Calculated properties

We ran PBE0-D3(BJ)//ωB97X-D3(BJ) on the gas-phase dissociative electron attachment e⁻ + (SiMeCl2)2 → CH3SiCl2SiCl2⁻ + CH3 (parent molecule: 1,1,2,2-tetrachloro-1,2-dimethyldisilane) (remark: not checked against measurements) and found that its thermochemical threshold energy at 0 K is 0.96 eV.

When Sb substituting for Si at the coincidence interface of tetragonal MoSi₂(110) with Ti-terminated TiN(111) (solute coverage 1 atom per 0.71 nm², 4:9 coincidence cell, 0.1° rotation, TiN strained 0.9% and 0.6%) is calculated with RPBE (remark: the same calculation in r2SCAN missed its lab check; an idealized interface, with no sites tried inside the TiN; the conductor would break within itself first), the Rice-Wang change in the work of separation per solute atom (negative if embrittling) (solute on the TiN fracture surface) is -2.56 eV.

We ran DFT (PBEsol) on ZrO₂:Lu (Pca2₁, 6.25% cation-site substitution, 1.56% of O sites vacant for charge balance) ((111) layer biaxially strained by +2%, one Zr₃₀Lu₂O₆₃ quasirandom cell, no configurational averaging) (remark: not checked against measurements) and found that its lattice constant a is 5.299 Å, its lattice constant b is 5.101 Å and its lattice constant c is 5.127 Å.

We ran ωB97X-D3(BJ) on gaseous AlH3(AsH3)⁺ (doublet, cation of: (arsine)trihydridoaluminium) and found that its largest H-Al-H angle is 133 degrees.

When the point defect Te_O in monoclinic hafnium dioxide (O site type: 3 × Hf at mean 2.08 Å, spin polarization 1 μB at q = +1 and 0 μB at q = 0) is calculated with r2SCAN meta-GGA (remark: it has rearranged away from the named sites; one charge is never the lowest (negative U)), the mass-weighted displacement ΔQ between the charge states (+1/0) is 3.48 amu^½ Å and the largest displacement of an atom between the charge states (+1/0) is 0.19 Å.

When a Ga atom (bonded to 4 O; 3.85 Å from the defect) at an O vacancy (charge +2; the missing O was bonded to 2 In and 2 Zn; nearest metals Zn at 2.5 Å, Zn at 2.5 Å, In at 2.5 Å, In at 3.0 Å and Zn at 3.1 Å) in amorphous InGaZnO_x (In/Ga/Zn molar ratio 2/1/3) is calculated with r2SCAN meta-GGA (remark: not checked against measurements; a learned potential made the glass; without the cell's charged background, about 0.2 eV higher per unit of positive charge; with the core hole its sign may differ), the initial-state Ga 1s binding-energy shift (relative to its element's mean in the defect-free film) is 0.13 eV and the initial-state Ga 1s binding-energy shift (relative to the same atom without the defect) is -0.02 eV.

When rutile TiO2 with 2 Si for Ti in 8 formula units (one quasi-random cell, stress-free, space group Cm, the ideal rutile cell's axes a ≤ b, single domain at 0 K and fixed strain) is calculated with DFT (PBEsol) (remark: the same calculation in r2SCAN+rVV10 missed its lab check; the cell is polar, so this may be a frozen ferroelectric's response; undoped rutile TiO2 comes out much too soft), the permittivity between fields of ±1 MV/cm (along b) is 98.8, the polarization induced by 1 MV/cm (along b, in the stiffer sense) is 8.33 μC/cm², the energy density stored at 1 MV/cm (along b, in the stiffer sense) is 3.34 J/cm³, the polarization induced by 1 MV/cm (along b, in the softer sense) is 8.99 μC/cm² and the energy density stored at 1 MV/cm (along b, in the softer sense) is 3.73 J/cm³.

We ran PBEsol + Boltzmann transport with a constant mean free path on La₃PbC [No. 221] (relaxed using the r2SCAN functional) (remark: not checked against measurements) and found that its transverse orbital magnetoresistance Δρ/ρ (averaged over three axes, with field times mean free path at 100 T nm) is 0.92 %, its transverse orbital magnetoresistance Δρ/ρ (averaged over three axes, with field times mean free path at 1000 T nm) is 18 %, its longitudinal orbital magnetoresistance Δρ/ρ (averaged over three axes, with field times mean free path at 100 T nm) is 0.19 % and its longitudinal orbital magnetoresistance Δρ/ρ (averaged over three axes, with field times mean free path at 1000 T nm) is 2.3 %.

When CHNH* on Al-terminated Al₃Ti(110) is calculated with r²SCAN+rVV10//rev-vdW-DF2 (remark: the same calculation in rev-vdW-DF2 missed its lab check), the formation energy (against CH4(g), NH3(g) and H2(g)) is 1.50 eV.

We ran DD-PBE0 on O interstitial in amorphous In-Ga-Zn-O (In:Ga:Zn = 10:1:1) (at a site where it rests at charge 0 as a peroxide ion, with O bonded to In at 2.29 Å, In at 2.37 Å, and O bonded to Zn at 2.07 Å, In at 2.18 Å, In at 2.30 Å, Fermi level at the conduction band minimum, against ½O2) (remark: a learned potential made the glass; not checked against measurements, and a related check on crystals missed; one site in one model) and found that its formation energy (charge 0) is 1.12 eV and its formation energy (charge -2) is -0.78 eV.

We ran r²SCAN+rVV10 on the reaction O-Hf(MeCp)2(OMe)* + H2O + H2O → O-Hf(MeCp)2(OH)* + MeOH + H2O (co-reactant's ligand exchange; following O-H* + Hf(MeCp)2Me(OMe) → O-Hf(MeCp)2(OMe)* + CH4; the grafted Hf is bonded to one O of the surface) on α-cristobalite SiO₂(101) with single silanols (one OH per surface Si) at 4.9 per nm² (lateral cell area of 1.63 nm²) and found that its zero-point correction to the activation barrier (from the adsorbed state) is -0.07 eV, its zero-point correction to the transition-state energy (relative to the separated reactants) is 0.14 eV, its zero-point correction to the co-adsorption energy of both molecules before reaction is 0.22 eV and its zero-point correction to the reaction energy (from the separated reactants to the separated products) is 0.03 eV.

We ran r²SCAN+rVV10 on one In atom on free-standing graphene with a four-atom hole (one C and its three neighbours) whose 6 rim atoms each carry one H (where it lands, in a periodic sheet of 74 atoms) and found that its work function (on the atom's side) is 4.10 eV.

When the point defect Zn_Si in sinoite (disilicon dinitride oxide) (lowest-energy configuration for each charge state) is calculated with DD-r²SCAN (remark: not checked against measurements), the relaxation volume (charge 0) is 9.0 Å³.

When monoclinic (P21/c) ZrO2 with Ni on 9.38% of the cation sites and compensating vacancies on 4.69% of the O sites (stress-free, one quasi-random Zr29Ni3O61 cell) is calculated with r²SCAN+rVV10 (remark: not checked against measurements), the computed band gap (counting any defect levels) is 2.2 eV.

We ran r²SCAN ΔSCF on r²SCAN+rVV10 geometries on a C atom (bonded to 2 H, C and Al, and to Ti of the surface) of intact adsorbed AlEt3 on clean C54-TiSi₂(001) (adsorption density 0.64 nm⁻²) (remark: its lab check passed, but had no case like this; the thin slab distorts; the surface is metastable, as it has a lower form) and found that its core-level C 1s binding energy (from the Fermi level, calibrated to one measured line) is 284.07 eV.

We ran r2SCAN meta-GGA on LiYCu₂P₂ [No. 164] and found that its lattice constant a is 3.962 Å and its lattice constant c is 6.605 Å.